Simulation summary

We ran r²SCAN on NiRhF6 in R-3 (+2.4% equibiaxial strain in (0001), other strain components zero) and found that its calculated band gap is 0.28 eV.